formula, space group, method, result
TcF6, Pnma, r2SCAN+rVV10, formation energy -2.18 eV/atom
CoN2Se2, No. 12, r2SCAN+rVV10, permittivity at 633 nm (ε1) 4.6; permittivity at 633 nm (ε2) 11